* thermal ALD of NiSi on Ni/Si-terminated NiSi(010) (axes b < a < c) from NiCl2, then SiH3N(CH3)2, doses: 10 Pa for 2 s then 100 Pa for 10 s, with 5 s purges: a mean-field microkinetic model on RPBE//rev-vdW-DF2 (worse than guessing on published processes) (remark: this model missed its lab check; growth may be false or begin too cold, as the functionals may put it too far downhill; growth from the precursor alone may be false; some by-products' volatility is assumed; saturation is unsure, as dense layers rebuild the surface; self-limited growth, with solid C favoured; the amount may depend on the film's assumed reach) net Ni growth per cycle at 200 °C 12 atoms/nm², net Si growth per cycle at 200 °C 12 atoms/nm², net Ni growth per cycle at 300 °C 12 atoms/nm², net Si growth per cycle at 300 °C 12 atoms/nm², net Ni growth per cycle at 400 °C 13 atoms/nm², net Si growth per cycle at 400 °C 14 atoms/nm²